Computed values

compound	system	theory	remark	reverse activation barrier from the separately adsorbed products [eV]
SiH* → H* + Si* on O-precovered Mo(110) (10.7 O/nm²)	slab cell with a surface area of 1.12 nm²	optB88-vdW//rev-vdW-DF2	the same calculation in rev-vdW-DF2 missed its lab check on clean surfaces' barriers; the layer rearranges into a lower form than its reference; the layer has a lower arrangement that the search missed; the barrier may be far too high, as the path may not begin at the reactant's lowest pose; the layer rearranges into a higher form than its reference, and a lower one may exist; the saddle is mainly another motion than the bond's breaking	0.44